Computed values

Al-doped Σ5 (210)[001] symmetric tilt grain boundary in bcc Mo, 1.13 solute atoms per nm²
functional: RPBE
remark: the same calculation in r2SCAN missed its lab check
lowest segregation energy E_seg,min with respect to the most stable solute site in bulk Mo (negative if bound): -0.25 eV